DFT results

According to HSE06, the (110) surface plane of orthorhombic In2PSb (Amm2, No. 38) (t_film = 3.6 Å) (remark: doubtful) has a work function Φ of 4.5 eV.

At the HSE06 level, the (11-20) surface of MnPtGe (P-6m2) (4.2 Å film) shows a work function Φ of 4.4 eV.

According to HISS, neutral antisite Mo on the Li sublattice (MoLi) (site 1 of 2) in triclinic MoLiS2 (P-1, No. 2) (cell size N_atoms = 32) has a total spin moment ms of the cell of 1 μ_B.

At the PBEsol level, Mo substituting for Si in Ba3SiO5 (I4/mcm) (1 in 4) (remark: doubtful: differences from other cells or methods may come from unequal k-meshes, smearings or other settings) shows a maximum spin magnetic moment on a single atom of 0.859 μ_B.